First-principles data

Formula	Case	Functional	Remark	Result
coincidence interface of tetragonal MoSi2(110) with TiN(001)	lattices matched 6:12 by surface cells, in-plane rotation 1.7°, TiN lattice strained to fit by 2.7% and -3.8%	DFT-r2SCAN	an idealized interface; the partner is strained, as a thick film wouldn't be	shortest Mo-N distance across the interface 2.45 Å; shortest Mo-Ti distance across the interface 2.78 Å; shortest Si-N distance across the interface 2.71 Å; shortest Si-Ti distance across the interface 2.65 Å
coincidence interface of Mo(110) with Ti-terminated TiN(111)	lattices matched 14:13 by surface cells, in-plane rotation 0.8°, TiN lattice strained to fit by 0.2% and -2.7%	DFT-r2SCAN	an idealized interface	shortest Mo-N distance across the interface 3.59 Å; shortest Mo-Ti distance across the interface 2.71 Å